Relaxed structures from a DFT study of these cases:
- N on Si's site with added H near the interface of pseudomorphic Si0.5Ge0.5 on Si(001)
- N on Si's site near the interface of pseudomorphic Si0.5Ge0.5 on Si(001)

They can include metastable forms and reference structures, such as a clean host or a free molecule. Learned potentials proposed many of the starting structures, and made any amorphous part.

A periodic cell (Ge60HSi180, charge +1), relaxed in r2SCAN:
241
Lattice="12.174 0 0 0 12.174 0 0 0 33.1968" pbc="T T T"
Ge 7.908 0.608 0.719
Si 11.585 1.825 0.696
Si 6.673 4.274 0.696
Ge 10.341 5.476 0.69
Ge 1.828 6.677 0.74
Si 5.463 7.971 0.712
Ge 9.107 9.169 0.731
Ge 0.621 10.32 0.726
Si 3.041 3.029 0.752
Si 4.265 11.581 0.751
Ge 0.019 0.03 2.133
Si 3.649 1.216 2.133
Ge 7.248 2.463 2.132
Ge 10.992 3.633 2.119
Si 2.412 4.823 2.131
Ge 6.072 6.115 2.074
Ge 9.782 7.322 2.15
Si 1.224 8.504 2.144
Si 4.889 9.769 2.116
Si 8.474 10.97 2.149
Si 1.859 0.62 3.531
Si 5.442 1.799 3.535
Ge 9.125 3.049 3.54
Si 0.623 4.263 3.536
Ge 4.227 5.481 3.516
Ge 7.896 6.734 3.544
Si 11.632 7.885 3.534
Ge 3.054 9.154 3.525
Si 6.677 10.369 3.529
Ge 10.314 11.562 3.525
Si 6.076 0.004 4.914
Si 0.021 6.07 4.901
Si 3.644 7.311 4.914
Si 7.283 8.568 4.909
Ge 10.989 9.706 4.919
Si 2.462 11.009 4.917
Ge 9.721 1.217 5.004
Ge 1.22 2.433 4.955
Ge 4.859 3.625 4.956
Ge 8.494 4.879 4.978
Si 7.846 0.62 6.337
Ge 1.841 6.664 6.321
Ge 5.471 7.908 6.299
Ge 9.118 9.094 6.331
Ge 0.642 10.422 6.342
Si 4.262 11.601 6.288
Si 11.572 1.819 6.382
Si 3.034 3.06 6.372
Si 6.683 4.224 6.362
Ge 10.392 5.482 6.356
Ge 3.654 1.219 7.749
Si 7.261 2.418 7.723
Si 10.988 3.63 7.731
Ge 1.202 8.527 7.741
Ge 4.85 9.781 7.705
Ge 8.547 10.991 7.728
Si 0.005 0.042 7.788
Si 2.46 4.854 7.752
Ge 6.08 6.056 7.757
Si 9.718 7.283 7.762
Si 5.482 1.866 9.147
Ge 9.127 3.018 9.081
Si 7.92 6.696 9.124
Si 10.379 11.551 9.141
Si 1.818 0.623 9.161
Ge 0.627 4.241 9.158
Si 4.244 5.446 9.152
Ge 11.526 7.905 9.181
Ge 3.034 9.154 9.179
Ge 6.698 10.37 9.15
Ge 9.736 1.184 10.548
Si 4.834 3.643 10.534
Ge 8.514 4.872 10.515
Si 10.916 9.755 10.55
Si 2.403 11 10.533
Ge 6.107 0.063 10.572
Si 1.264 2.418 10.569
Si 0.034 6.079 10.559
Ge 3.66 7.266 10.577
Ge 7.313 8.499 10.561
Ge 6.668 4.221 11.948
Ge 10.371 5.491 11.938
Ge 0.586 10.366 11.929
Ge 4.216 11.603 11.945
Si 7.935 0.619 12.001
Ge 11.603 1.806 11.963
Si 3.052 3.049 11.954
Si 1.822 6.638 11.96
Si 5.491 7.884 11.96
Si 9.125 9.183 11.95
Si 3.649 1.257 13.344
Ge 1.218 8.485 13.328
Ge 4.887 9.726 13.329
Si 8.559 10.98 13.346
Si 7.333 2.423 13.367
Ge 10.959 3.654 13.399
Si 2.435 4.848 13.355
Ge 6.059 6.078 13.4
Ge 9.692 7.34 13.352
Si 12.159 12.153 13.376
Ge 1.829 0.613 14.729
Si 0.637 4.271 14.748
Si 10.357 11.556 14.744
Ge 5.483 1.829 14.764
Si 9.102 3.061 14.765
Si 4.216 5.45 14.781
Si 7.909 6.663 14.776
Ge 11.542 7.944 14.786
Ge 3.064 9.074 14.777
Ge 6.734 10.376 14.755
Ge 9.727 1.216 16.144
Si 6.086 0 16.178
Ge 1.222 2.462 16.174
Si 4.866 3.668 16.162
Si 8.517 4.863 16.151
Ge 0.011 6.067 16.176
Si 3.656 7.248 16.181
Ge 7.317 8.493 16.176
Si 10.943 9.781 16.17
Ge 2.443 10.946 16.183
Si 7.892 0.596 17.547
Si 6.694 4.265 17.52
Si 10.323 5.455 17.542
Si 5.458 7.889 17.549
Si 0.582 10.346 17.549
Si 11.559 1.826 17.555
Si 3.078 3.05 17.554
Si 1.847 6.692 17.565
Si 9.155 9.138 17.554
Si 4.289 11.564 17.556
Si 3.663 1.214 18.906
Si 7.301 2.436 18.89
Si 10.949 3.646 18.909
Si 2.445 4.863 18.918
Si 6.092 6.077 18.906
Si 9.749 7.298 18.9
Si 1.212 8.521 18.905
Si 4.87 9.726 18.905
Si 8.518 10.952 18.911
Si 12.166 12.171 18.906
Si 1.827 0.596 20.253
Si 5.486 1.821 20.264
Si 9.128 3.03 20.259
Si 0.608 4.256 20.265
Si 4.27 5.47 20.272
Si 7.918 6.695 20.261
Si 11.569 7.901 20.269
Si 3.038 9.133 20.262
Si 6.695 10.334 20.269
Si 10.344 11.563 20.271
Si 9.735 1.212 21.632
Si 1.203 2.414 21.608
Si 4.877 3.642 21.625
Si 8.541 4.863 21.61
Si 0.003 6.08 21.634
Si 3.654 7.303 21.617
Si 7.309 8.515 21.632
Si 10.954 9.731 21.625
Si 2.432 10.952 21.628
Si 6.09 12.167 21.625
Si 7.914 0.595 22.99
Si 11.562 1.822 22.991
Si 3.04 3 22.954
Si 6.724 4.231 22.963
Si 10.351 5.473 22.994
Si 1.834 6.702 22.984
Si 5.471 7.913 22.982
Si 9.132 9.125 22.994
Si 0.604 10.347 22.988
Si 4.261 11.557 22.983
Si 2.388 4.822 24.294
Si 6.152 6.082 24.301
Si 3.65 1.203 24.351
Si 7.318 2.422 24.353
Si 10.957 3.65 24.356
Si 9.739 7.301 24.355
Si 1.202 8.518 24.355
Si 4.883 9.739 24.354
Si 8.527 10.95 24.356
Si 12.167 12.171 24.354
Si 4.365 5.163 25.488
Si 1.813 0.633 25.711
Si 5.494 1.78 25.702
Si 9.137 3.034 25.721
Si 0.602 4.265 25.729
Si 7.925 6.685 25.732
Si 11.554 7.924 25.724
Si 3.014 9.213 25.692
Si 6.703 10.341 25.717
Si 10.345 11.567 25.722
H 3.905 6.375 26.398
Si 9.74 1.215 27.09
Si 1.208 2.445 27.086
Si 4.899 3.57 27.11
Si 8.532 4.858 27.085
Si 12.164 6.101 27.079
Si 7.31 8.522 27.076
Si 10.949 9.748 27.089
Si 2.416 11.007 27.095
Si 6.095 12.153 27.088
Si 3.544 7.619 27.313
Si 7.91 0.612 28.449
Si 3.031 3.05 28.448
Si 0.597 10.368 28.45
Si 4.258 11.582 28.448
Si 11.563 1.833 28.452
Si 6.71 4.261 28.452
Si 10.348 5.48 28.454
Si 1.758 6.715 28.515
Si 5.522 7.95 28.501
Si 9.125 9.136 28.454
Si 0.005 0.016 29.818
Si 3.649 1.23 29.817
Si 7.299 2.431 29.821
Si 10.959 3.655 29.815
Si 2.446 4.878 29.823
Si 6.074 6.075 29.821
Si 9.726 7.307 29.811
Si 1.188 8.569 29.849
Si 4.866 9.775 29.834
Si 8.517 10.967 29.816
Si 1.833 0.613 31.187
Si 5.466 1.837 31.185
Si 9.13 3.043 31.173
Si 0.616 4.259 31.173
Si 4.258 5.486 31.198
Si 7.898 6.699 31.175
Si 11.537 7.929 31.184
Si 3.044 9.145 31.188
Si 6.693 10.369 31.187
Si 10.351 11.58 31.168
Si 6.056 0.007 32.543
Si 9.762 1.228 32.537
Si 8.485 4.859 32.523
Si 0.004 6.096 32.507
Si 3.664 7.326 32.547
Si 7.276 8.528 32.532
Si 10.943 9.76 32.528
Si 1.234 2.441 32.551
Si 4.846 3.652 32.561
Si 2.467 10.971 32.555

A periodic cell (Ge60HSi180, net moment 1 μB), relaxed in r2SCAN:
241
Lattice="12.174 0 0 0 12.174 0 0 0 33.1968" pbc="T T T"
Ge 7.914 0.601 0.706
Si 11.595 1.824 0.685
Si 3.047 3.024 0.744
Si 6.679 4.268 0.684
Ge 10.354 5.473 0.681
Ge 1.838 6.673 0.729
Si 5.47 7.966 0.7
Ge 9.124 9.164 0.711
Ge 0.629 10.313 0.715
Si 4.271 11.574 0.738
Ge 0.027 0.025 2.121
Si 3.655 1.209 2.123
Ge 7.254 2.457 2.121
Ge 11.002 3.631 2.112
Si 2.418 4.819 2.123
Ge 6.078 6.111 2.064
Ge 9.79 7.319 2.139
Si 1.231 8.499 2.135
Si 4.896 9.764 2.107
Si 8.486 10.964 2.135
Si 1.865 0.616 3.523
Si 5.447 1.795 3.526
Ge 9.131 3.046 3.53
Si 0.63 4.261 3.53
Ge 4.233 5.478 3.508
Ge 7.903 6.732 3.534
Si 11.638 7.882 3.527
Ge 3.06 9.151 3.517
Si 6.686 10.365 3.517
Ge 10.321 11.561 3.516
Si 6.083 0 4.906
Ge 1.226 2.429 4.949
Ge 4.864 3.622 4.949
Si 0.025 6.068 4.896
Si 3.65 7.308 4.907
Si 7.288 8.565 4.902
Ge 10.995 9.704 4.912
Si 2.468 11.005 4.911
Ge 9.726 1.215 4.996
Ge 8.499 4.876 4.97
Si 7.851 0.619 6.331
Ge 1.846 6.663 6.316
Ge 5.476 7.907 6.293
Ge 9.123 9.093 6.325
Ge 0.646 10.421 6.338
Si 4.268 11.599 6.281
Si 11.577 1.818 6.377
Si 3.038 3.058 6.368
Si 6.687 4.223 6.356
Ge 10.395 5.481 6.352
Ge 3.658 1.218 7.745
Si 7.264 2.417 7.719
Si 10.991 3.628 7.727
Si 2.463 4.852 7.749
Ge 1.205 8.526 7.738
Ge 4.853 9.78 7.701
Ge 8.55 10.99 7.724
Si 0.008 0.041 7.785
Ge 6.083 6.055 7.753
Si 9.721 7.282 7.758
Si 5.485 1.866 9.145
Ge 9.129 3.018 9.078
Si 4.247 5.446 9.149
Si 7.922 6.696 9.122
Ge 6.7 10.37 9.148
Si 10.381 11.551 9.139
Si 1.821 0.623 9.159
Ge 0.629 4.241 9.156
Ge 11.528 7.905 9.179
Ge 3.036 9.155 9.177
Ge 9.737 1.185 10.548
Si 4.835 3.643 10.534
Ge 8.515 4.873 10.514
Si 10.917 9.756 10.55
Si 2.404 11.001 10.533
Ge 6.108 0.064 10.572
Si 1.265 2.419 10.569
Si 0.035 6.079 10.559
Ge 3.661 7.266 10.576
Ge 7.314 8.499 10.56
Ge 6.668 4.223 11.949
Ge 10.371 5.493 11.94
Ge 0.586 10.367 11.931
Ge 4.216 11.605 11.947
Si 7.935 0.621 12.002
Ge 11.603 1.808 11.964
Si 3.052 3.05 11.954
Si 1.822 6.64 11.961
Si 5.491 7.886 11.961
Si 9.125 9.185 11.951
Si 3.647 1.26 13.347
Ge 1.217 8.486 13.332
Ge 4.886 9.728 13.332
Si 8.558 10.981 13.349
Si 7.332 2.425 13.37
Ge 10.958 3.655 13.402
Si 2.434 4.85 13.357
Ge 6.058 6.08 13.403
Ge 9.692 7.342 13.355
Si 12.158 12.155 13.38
Ge 1.827 0.617 14.735
Si 10.355 11.559 14.748
Ge 5.481 1.833 14.767
Si 9.099 3.064 14.769
Si 0.635 4.275 14.752
Si 4.214 5.454 14.784
Si 7.907 6.667 14.779
Ge 11.541 7.947 14.793
Ge 3.062 9.078 14.783
Ge 6.732 10.38 14.76
Ge 9.722 1.218 16.15
Si 6.081 0.004 16.184
Ge 1.218 2.466 16.181
Si 4.863 3.672 16.168
Si 8.514 4.867 16.155
Ge 0.008 6.07 16.184
Si 3.653 7.252 16.187
Ge 7.313 8.495 16.181
Si 10.941 9.785 16.177
Ge 2.44 10.95 16.19
Si 6.69 4.272 17.526
Si 7.886 0.601 17.554
Si 11.552 1.832 17.563
Si 3.074 3.056 17.561
Si 10.319 5.459 17.55
Si 1.844 6.697 17.574
Si 5.454 7.893 17.557
Si 9.151 9.142 17.56
Si 0.578 10.353 17.56
Si 4.285 11.569 17.564
Si 12.162 0.006 18.917
Si 3.659 1.221 18.915
Si 7.295 2.444 18.897
Si 10.941 3.649 18.92
Si 2.442 4.868 18.928
Si 6.086 6.081 18.916
Si 9.742 7.301 18.909
Si 1.208 8.526 18.914
Si 4.865 9.73 18.914
Si 8.509 10.956 18.917
Si 1.822 0.611 20.266
Si 5.481 1.834 20.273
Si 9.118 3.039 20.274
Si 0.602 4.26 20.273
Si 4.264 5.477 20.286
Si 7.911 6.699 20.273
Si 11.563 7.904 20.277
Si 3.034 9.137 20.275
Si 6.689 10.337 20.28
Si 10.334 11.57 20.276
Si 6.086 0.004 21.627
Si 9.727 1.216 21.641
Si 1.21 2.431 21.63
Si 4.872 3.651 21.642
Si 8.521 4.869 21.63
Si 12.171 6.083 21.642
Si 3.649 7.309 21.635
Si 7.295 8.515 21.647
Si 10.943 9.738 21.629
Si 2.429 10.964 21.633
Si 7.906 0.6 23.002
Si 11.558 1.828 22.995
Si 3.037 3.039 22.989
Si 6.703 4.258 22.994
Si 10.341 5.478 22.999
Si 1.824 6.697 22.997
Si 5.465 7.91 23.01
Si 9.124 9.126 23.002
Si 0.594 10.356 22.985
Si 4.26 11.576 22.984
Si 2.417 4.857 24.348
Si 1.186 8.527 24.344
Si 12.163 0.002 24.357
Si 3.648 1.22 24.354
Si 7.303 2.431 24.358
Si 10.948 3.651 24.359
Si 6.076 6.069 24.36
Si 9.723 7.299 24.365
Si 4.85 9.752 24.353
Si 8.509 10.948 24.366
Si 1.817 0.622 25.712
Si 5.479 1.815 25.715
Si 9.127 3.038 25.722
Si 0.598 4.265 25.718
Si 4.253 5.416 25.699
Si 7.897 6.69 25.73
Si 11.551 7.916 25.72
Si 2.996 9.179 25.69
Si 6.681 10.333 25.727
Si 10.339 11.565 25.722
H 5.033 7.797 26.059
Si 3.766 7.344 26.987
Si 9.739 1.217 27.086
Si 1.216 2.445 27.079
Si 4.874 3.628 27.089
Si 8.528 4.867 27.084
Si 0.013 6.099 27.078
Si 7.308 8.519 27.103
Si 10.96 9.746 27.085
Si 2.424 10.981 27.082
Si 6.09 12.168 27.078
Si 7.91 0.607 28.444
Si 11.57 1.829 28.442
Si 3.045 3.041 28.445
Si 6.701 4.255 28.447
Si 10.358 5.481 28.444
Si 1.849 6.711 28.428
Si 9.139 9.138 28.448
Si 0.611 10.361 28.442
Si 4.262 11.567 28.438
Si 5.507 7.915 28.495
Si 0.013 0.009 29.808
Si 3.652 1.216 29.806
Si 7.303 2.429 29.812
Si 10.967 3.654 29.805
Si 2.454 4.883 29.793
Si 6.091 6.07 29.824
Si 9.741 7.306 29.803
Si 1.234 8.535 29.792
Si 4.869 9.748 29.812
Si 8.525 10.963 29.809
Si 11.574 7.917 31.147
Si 1.839 0.607 31.18
Si 5.47 1.828 31.174
Si 9.137 3.039 31.163
Si 0.629 4.263 31.155
Si 4.264 5.477 31.184
Si 7.915 6.695 31.172
Si 3.051 9.138 31.171
Si 6.694 10.355 31.166
Si 10.359 11.577 31.159
Si 9.772 1.224 32.529
Si 1.243 2.441 32.536
Si 4.85 3.645 32.55
Si 8.497 4.854 32.517
Si 0.016 6.093 32.493
Si 3.674 7.32 32.531
Si 7.285 8.524 32.522
Si 10.964 9.747 32.502
Si 2.473 10.961 32.542
Si 6.063 12.169 32.527

A periodic cell (Ge60HSi180, net moment 1 μB), relaxed in r2SCAN:
241
Lattice="12.174 0 0 0 12.174 0 0 0 33.1968" pbc="T T T"
Ge 7.911 0.586 0.706
Si 11.588 1.797 0.704
Si 6.68 4.254 0.693
Ge 10.358 5.458 0.697
Ge 1.836 6.66 0.735
Si 5.47 7.956 0.706
Ge 9.12 9.155 0.718
Ge 0.629 10.3 0.718
Si 4.27 11.563 0.742
Si 3.046 3.009 0.752
Ge 0.024 0.004 2.135
Si 3.655 1.197 2.129
Ge 7.255 2.442 2.126
Ge 11.005 3.614 2.123
Si 2.417 4.807 2.128
Ge 6.078 6.1 2.069
Ge 9.787 7.309 2.145
Si 1.23 8.487 2.139
Si 4.895 9.754 2.111
Si 8.483 10.954 2.141
Si 1.864 0.606 3.529
Si 5.447 1.784 3.531
Ge 9.13 3.035 3.535
Si 0.631 4.249 3.538
Ge 4.232 5.47 3.511
Ge 7.9 6.724 3.54
Si 11.636 7.874 3.531
Ge 3.058 9.143 3.521
Si 6.683 10.357 3.522
Ge 10.316 11.547 3.526
Si 0.024 6.059 4.899
Si 3.648 7.3 4.91
Si 7.286 8.558 4.906
Ge 10.992 9.693 4.919
Si 2.467 10.997 4.916
Si 6.082 12.166 4.911
Ge 9.725 1.206 5.002
Ge 1.227 2.42 4.955
Ge 4.864 3.614 4.952
Ge 8.498 4.868 4.973
Si 7.85 0.614 6.335
Ge 1.844 6.659 6.318
Ge 5.473 7.902 6.296
Ge 9.12 9.087 6.33
Ge 0.644 10.415 6.341
Si 4.266 11.594 6.285
Si 11.576 1.813 6.381
Si 3.039 3.053 6.372
Si 6.686 4.218 6.359
Ge 10.393 5.476 6.354
Ge 3.658 1.214 7.748
Si 7.263 2.414 7.721
Si 10.99 3.625 7.729
Ge 1.203 8.522 7.74
Ge 4.852 9.776 7.704
Ge 8.549 10.986 7.727
Si 0.008 0.037 7.787
Si 2.462 4.849 7.75
Ge 6.082 6.051 7.755
Si 9.719 7.277 7.761
Si 5.483 1.866 9.147
Ge 9.127 3.018 9.079
Si 4.245 5.445 9.15
Si 7.92 6.694 9.124
Ge 6.699 10.37 9.15
Si 10.38 11.55 9.14
Si 1.819 0.622 9.16
Ge 0.627 4.241 9.157
Ge 11.526 7.905 9.18
Ge 3.034 9.154 9.179
Ge 9.736 1.185 10.548
Si 4.833 3.643 10.533
Ge 8.514 4.873 10.515
Si 10.916 9.756 10.55
Si 2.403 11.001 10.534
Ge 6.107 0.064 10.573
Si 1.264 2.42 10.568
Si 0.034 6.08 10.558
Ge 3.66 7.266 10.576
Ge 7.313 8.5 10.561
Ge 6.666 4.227 11.948
Ge 10.37 5.497 11.938
Ge 0.585 10.371 11.931
Ge 4.214 11.609 11.946
Si 7.933 0.624 12.002
Ge 11.601 1.811 11.963
Si 3.049 3.054 11.953
Si 1.821 6.643 11.96
Si 5.49 7.89 11.961
Si 9.124 9.189 11.95
Si 3.644 1.265 13.345
Ge 1.217 8.491 13.33
Ge 4.885 9.732 13.331
Si 8.557 10.986 13.348
Si 7.33 2.43 13.367
Ge 10.957 3.661 13.399
Si 2.433 4.855 13.355
Ge 6.058 6.085 13.4
Ge 9.693 7.348 13.353
Si 12.156 12.16 13.379
Ge 1.824 0.625 14.733
Si 0.634 4.282 14.749
Si 10.353 11.566 14.747
Ge 5.476 1.842 14.762
Si 9.098 3.072 14.765
Si 4.213 5.462 14.781
Si 7.907 6.676 14.775
Ge 11.541 7.955 14.791
Ge 3.06 9.086 14.781
Ge 6.73 10.388 14.757
Ge 9.721 1.228 16.145
Si 8.516 4.877 16.148
Si 6.077 0.016 16.177
Ge 1.216 2.476 16.179
Si 4.862 3.682 16.162
Ge 0.008 6.078 16.18
Si 3.652 7.26 16.184
Ge 7.313 8.504 16.177
Si 10.941 9.794 16.175
Ge 2.439 10.96 16.189
Si 7.88 0.617 17.544
Si 6.691 4.288 17.516
Si 10.319 5.468 17.545
Si 11.549 1.844 17.56
Si 3.073 3.069 17.555
Si 1.843 6.707 17.57
Si 5.453 7.905 17.552
Si 9.15 9.152 17.555
Si 0.577 10.365 17.558
Si 4.284 11.582 17.561
Si 12.161 0.021 18.913
Si 3.659 1.237 18.909
Si 7.297 2.464 18.886
Si 10.94 3.662 18.92
Si 2.442 4.879 18.924
Si 6.086 6.094 18.91
Si 9.743 7.311 18.904
Si 1.207 8.537 18.91
Si 4.864 9.743 18.908
Si 8.502 10.972 18.901
Si 1.823 0.629 20.262
Si 5.484 1.862 20.258
Si 9.113 3.057 20.273
Si 0.604 4.272 20.271
Si 4.266 5.49 20.281
Si 7.912 6.711 20.267
Si 11.561 7.917 20.272
Si 3.033 9.152 20.266
Si 6.689 10.353 20.271
Si 10.322 11.591 20.257
Si 6.095 0.034 21.602
Si 9.726 1.232 21.634
Si 1.213 2.447 21.634
Si 4.871 3.669 21.642
Si 8.517 4.885 21.634
Si 0 6.095 21.637
Si 3.648 7.323 21.627
Si 7.299 8.53 21.637
Si 10.924 9.76 21.601
Si 2.427 10.979 21.623
Si 7.907 0.615 22.994
Si 11.556 1.841 22.991
Si 3.04 3.061 22.996
Si 6.696 4.272 23.003
Si 10.346 5.487 22.996
Si 1.831 6.708 22.993
Si 5.469 7.917 22.995
Si 9.125 9.138 22.995
Si 0.57 10.384 22.951
Si 4.266 11.615 22.953
Si 1.15 8.554 24.289
Si 4.904 9.801 24.29
Si 12.161 0.016 24.352
Si 3.65 1.234 24.353
Si 7.306 2.438 24.36
Si 10.951 3.664 24.359
Si 2.428 4.883 24.361
Si 6.09 6.098 24.366
Si 9.74 7.312 24.36
Si 8.515 10.961 24.358
Si 2.927 9.475 25.458
Si 1.807 0.664 25.708
Si 5.489 1.796 25.717
Si 9.132 3.041 25.723
Si 0.599 4.285 25.719
Si 4.29 5.392 25.713
Si 7.922 6.686 25.725
Si 11.561 7.929 25.727
Si 6.695 10.336 25.725
Si 10.34 11.574 25.718
H 3.346 8.217 26.396
Si 9.739 1.218 27.087
Si 1.207 2.471 27.084
Si 4.889 3.599 27.094
Si 8.528 4.858 27.09
Si 12.172 6.101 27.082
Si 7.308 8.506 27.079
Si 10.948 9.75 27.084
Si 2.406 11.044 27.085
Si 6.095 12.154 27.082
Si 3.764 6.964 27.335
Si 7.914 0.598 28.446
Si 11.569 1.825 28.446
Si 3.046 3.032 28.449
Si 9.127 9.124 28.449
Si 0.609 10.345 28.437
Si 4.266 11.554 28.439
Si 6.705 4.241 28.455
Si 10.354 5.471 28.45
Si 1.793 6.642 28.514
Si 5.541 7.877 28.507
Si 3.651 1.202 29.806
Si 7.306 2.415 29.819
Si 10.963 3.642 29.815
Si 2.434 4.829 29.849
Si 6.116 6.048 29.849
Si 9.738 7.294 29.81
Si 1.228 8.53 29.808
Si 4.865 9.724 29.799
Si 8.521 10.951 29.81
Si 0.014 12.171 29.806
Si 1.838 0.59 31.182
Si 5.468 1.816 31.176
Si 9.137 3.024 31.173
Si 0.613 4.22 31.196
Si 4.267 5.463 31.193
Si 7.93 6.674 31.198
Si 11.569 7.908 31.157
Si 3.054 9.12 31.175
Si 6.687 10.338 31.162
Si 10.359 11.561 31.159
Si 9.771 1.206 32.532
Si 8.506 4.834 32.537
Si 0.012 6.078 32.503
Si 3.674 7.304 32.54
Si 7.284 8.512 32.526
Si 10.961 9.735 32.51
Si 2.474 10.946 32.543
Si 6.059 12.153 32.526
Si 1.235 2.406 32.563
Si 4.852 3.632 32.558
